Computed values

r2SCAN ΔSCF on r2SCAN+rVV10 geometries predicts that a Ga atom (bonded to 2 C, and to O of the surface) of intact adsorbed GaEt3 on bare amorphous InGaZnO4 (coverage 0.86 per nm²) (remark: its lab check passed, but had no case like this; one small patch, and a learned potential made the glass; partly dissociated, with a bond stretched by over 18%; at best metastable, as a reacted form is lower) has a gallium 2p3/2 core-electron binding energy shift (ΔCEBE) from the same level in the substrate of -0.03 eV, a Ga 2p3/2 BE shift from the substrate line (initial-state part only) of 0.20 eV and a final-state component of the Ga 2p3/2 CLS (referenced to the substrate line) of -0.23 eV.
PBEsol ΔSCF on r2SCAN+rVV10 geometries gives a surface Ga atom (bonded to 4 N; 2.5 Å below the surface's top heavy atom; one of 6 alike) of GaN(10-10), with one F on each top Ga and one H on each top N (remark: its lab check passed, but had no case like this) a gallium 2p3/2 core-electron binding energy shift (ΔCEBE) from the same level in the substrate of 0.30 eV.